{"compound": "trigonal Mg2Al2O5", "space_group": "P-3m1", "method": "DFT (r2SCAN)", "formation energy [eV/atom]": -3.06}
{"compound": "hexagonal Cr3Tc2C4", "space_group": "P6_3/mmc", "system": "(20-23) face, treated as non-magnetic", "method": "DFT (r2SCAN)", "surface energy [J/m2]": 3.37}
{"compound": "ScW2C3", "space_group": "P63/mmc", "method": "DFT (r2SCAN)", "volume [Å³/atom]": 10.8}
{"compound": "hexagonal Hf2B2C", "space_group": "P6_3/mmc", "system": "(20-21) face", "method": "DFT (r2SCAN)", "surface energy [J/m2]": 3.22}